Simulation summary

Within r2SCAN+rVV10, the reaction Si-OH + H2S → Si-SH + H2O of one molecule with one Si-OH bond in amorphous Si₃₆O₇₅H₆ cell representing SiO₂ with one OH per six silicon atoms (r(Si–O) = 1.61 Å, θ(Si–O–H) = 125°, one bond selected for low ETS, attacked Si CN = 4 (O), leaving O CN = 1 (H) + 1 (Si)) (remark: the glass is a bond-switching model; the highest of 2 saddles) is found to have a ZPE correction to the barrier measured from the separated reactants (free gas and empty glass) of 0.05 eV.
The titanium-oxygen pair (Ti_Ga–Oᵢ) in beta-Ga₂O₃ (C2/m) (charge 0, spin 1/2, on the Ga site with 6 O at a mean 2.00 Å, about C1 symmetry, nucleus: O with 2 Ga at 1.88 to 1.94 Å, 1 Ti at 1.95 Å and 1 O at 1.97 Å, 1.97 Å from the atom with the most spin) was studied in HSE06 hybrid DFT (remark: this charge is never the stable one), where its isotropic ¹⁷O hyperfine constant A_iso equals -61.5 MHz, its uniaxial hyperfine constant b of the oxygen-17 nucleus (A∥ = a + 2b) equals -54.9 MHz, its ¹⁷O nuclear quadrupole coupling e²Qq/h equals -2.27 MHz, its quadrupole asymmetry parameter equals 0.66, its Voronoi spin population of the atom equals 0.309 electrons and its Ns↑ − Ns↓ in the atom's PAW sphere equals 0.009 electrons.
An ordered monolayer of the thiol C6HF5S (R-SH → RS* + ½ H2, R = pentafluorophenyl) on bare Cu(100) surface (packing density 2.63 molecules/nm², 1 per supercell) was studied in rev-vdW-DF2 (remark: this kind of calculation missed its lab check; without the metal adatoms that real thiolates bind; such tilts were far too large), where its chain tilt with respect to the substrate normal equals 4 deg.
the dissociation of [Bi(CH₃N₅)(OH)(H₂O)₅]²⁺ into [Bi(CH₃N₅)(OH)₂(H₂O)₃]⁺, H₂O and H⁺ in water (ligand, in any protonation state: 5-aminotetrazolate) was studied in r2SCAN-D4/SMD//B3LYP-D4 with no outer waters and a literature proton hydration energy (remark: the same calculation in ωB97M-V/SMD missed its lab check; the method's mean absolute error on like measurements is 4.0 log units), where its acidity constant pK_a at 25 °C equals 1.1.
the entrance-channel complex of the gas-phase CoCl₂ + SiH₂Cl₂ → Co(SiHCl₂)Cl + HCl silylation (quartet electronic state) was studied in ωB97M-V//ωB97X-D3(BJ) (remark: not checked against measurements), where its ΔH_298 with respect to the isolated reactants equals -37.1 kJ/mol.
A Zn atom (neighbours O at 1.92, 1.95 and 1.97 Å; H at 1.63 Å; nearest metal Ga at 3.09 Å; 1.63 Å from the defect) at an O vacancy holding one H (charge -1; as H on metal; the missing O was bonded to 1 Ga and 3 Zn; nearest metals Zn at 1.7 Å, Zn at 1.9 Å, Ga at 2.2 Å, Zn at 2.6 Å and Ga at 3.2 Å) in amorphous Ga-Zn oxide (Ga:Zn = 1:1) was studied in LAK ΔSCF on r2SCAN geometries (remark: not checked against measurements; a learned potential made the glass; metals trap two of the electrons; without the cell's charged background, about 0.2 eV higher per unit of positive charge), where its Zn 2p core-level binding energy shift relative to the Zn average in the defect-free film equals -0.25 eV.
the bond-breaking step NH₃* → NH₂* + hydrogen adatom on iridium (111) with a preadsorbed CH₂CHCH₂ density of 1.9 nm⁻² (surface cell area 1.03 nm²) was studied in rev-vdW-DF2 (remark: this method missed its lab check on clean surfaces' barriers; any barrier to entering the layer is left out), where its Ea,app (from the gas-phase reactant) equals 0.22 eV.
the reaction HCOOH* → HCO* + OH* on Ru(0001) precovered with 1.9 (MeCp) per nm² (surface cell area 1.59 nm²) was studied in r2SCAN+rVV10//rev-vdW-DF2 (remark: the same calculation in rev-vdW-DF2 missed its lab check on clean surfaces' barriers), where its activation energy (Ea) relative to the adsorbed reactant state equals 0.29 eV.